tetragonal IrLaSbO (P4/nmm), neutral antisite antimony on the iridium sublattice (Sb_Ir), 32 atoms/cell | PBEsol | DOS near E_F (about ±0.4 eV): 0.303 states/eV per atom
orthorhombic SnIn₂Ag₅ (Pmmm), neutral silver vacancy (V_Ag) (site 3 of 4), 32 atoms/cell | PBEsol (remark: doubtful: the k-mesh, or the interpolation on it, may be too coarse) | DOS near E_F (about ±0.4 eV): 0.327 states/eV per atom
1T-titanium diselenide, hafnium at the titanium position (Hf_Ti), site fraction 1/9 | HSE06+D3(BJ) | DOS near E_F (about ±0.4 eV): 0.151 states/eV per atom
monoclinic NbZr₃Si₄C₈ (Pm), neutral antisite zirconium on the silicon sublattice (Zr_Si) (site 4 of 4), 32 atoms/cell | HSE06 (remark: doubtful: the average over energy may be far from the value at the Fermi level itself, and can even change the other way) | DOS near E_F (about ±0.4 eV): 0.146 states/eV per atom